First-principles data

LiZr4TiGe4 (space group P4/m) | rMS-RPBEl (remark: doubtful: it includes the strain energy of another functional's geometry) | energy of formation -0.8 eV per atom